Within r2SCAN meta-GGA, a Hg substitutional on Cu (site 1 of 2) in enargite-type copper selenophosphate (1/12 substitution) is found to have an energy of substitution of 1.06 eV. Within MS0, a Se substitutional on As in As2 Be1 Ge1 (I-42d, tetragonal) (1/20 substitution) (remark: doubtful: it includes the strain energy of another functional's geometry) is found to have an energy of substitution of 0.79 eV. Within r2SCAN meta-GGA, As substituting for Te in Ge2SeTe (R3m) (1 in 7) is found to have an energy of substitution of 0.49 eV. A S substitutional on Se in chalcopyrite silver aluminum diselenide (1/16 substitution) was studied in BLYP (remark: doubtful: it includes the strain energy of another functional's geometry), where its energy of substitution equals -0.24 eV. A Zr substitutional on Nb in K2 Nb1 O6 Ta1 (Cm, monoclinic) (1/4 substitution) was studied in DFT (PBEsol), where its energy of substitution equals 0.39 eV. Within r2SCAN meta-GGA, a Li substitutional on Ta in M-type lutetium orthotantalate (C2/c, monoclinic) (1/4 substitution) is found to have an energy of substitution of 12.44 eV. Within r2SCAN meta-GGA, Ca substituting for Sr in SrAuAg (Pnma) (1 in 8) is found to have an energy of substitution of 0.11 eV. Within DFT-LDA, a Pb substitutional on Al (next to 4 As) in Al3 As3 Ga1 P1 (Amm2, orthorhombic) (1/18 substitution) (remark: doubtful: it includes the strain energy of another functional's geometry) is found to have an energy of substitution of 2.23 eV. A Te substitutional on Ag (site 1 of 2) in Ag3 P1 Se4 (Pmn2_1, orthorhombic) (1/12 substitution) was studied in DFT (PBEsol), where its energy of substitution equals 0.79 eV. A Ti substitutional on Ta in Ga1 Mn2 Ta1 (Fm-3m, cubic) (1/8 substitution) was studied in PET-OMat-S (machine-learned potential), where its energy of substitution equals -0.33 eV. A Cd substitutional on In in D019 Ti3In (1/6 substitution) was studied in MS-B86bl (remark: doubtful: it includes the strain energy of another functional's geometry), where its energy of substitution equals 0.83 eV. C substituting for S in 1T-VS2 (P-3m1) (1 in 18) was studied in DFT-LDA (remark: doubtful: it includes the strain energy of another functional's geometry), where its energy of substitution equals 3.47 eV.